First-principles data

| compound | symmetry | method | remark | result |
|---|---|---|---|---|
| GaAlSe<sub>3</sub> | R32, no. 155 | PET-OMAD-S (machine-learned potential) | - | elastic constant C44 21.95 GPa; Poisson's ratio (Hill average) 0.329; longitudinal speed of sound in a polycrystal 4.635 km/s; transverse speed of sound in a polycrystal 2.342 km/s; elastic Debye temperature 284.1 K |
| YInSe2 | R-3m | PET-OMAD-S (machine-learned potential) | - | elastic constant C44 25.46 GPa; Poisson's ratio (Hill average) 0.260; longitudinal speed of sound in a polycrystal 3.565 km/s; transverse speed of sound in a polycrystal 2.032 km/s; elastic Debye temperature 223.4 K |
| BeAg2SiS4 | I-42m | MACE-MPA-0 (machine-learned potential) | - | elastic constant C44 25.15 GPa; highest zone-centre vibration of the computed cell 509.9 cm⁻¹; Poisson's ratio (Hill average) 0.341; longitudinal speed of sound in a polycrystal 4.845 km/s; transverse speed of sound in a polycrystal 2.382 km/s; elastic Debye temperature 295.9 K |
| TiCoAl | I4mm, no. 107 | EAM (force field) | doubtful: it relaxed to a cell whose proportions differ from the given one's by over 8% | elastic constant C44 63.49 GPa; Poisson's ratio (Hill average) 0.321; longitudinal speed of sound in a polycrystal 5.731 km/s; transverse speed of sound in a polycrystal 2.941 km/s; elastic Debye temperature 397.4 K |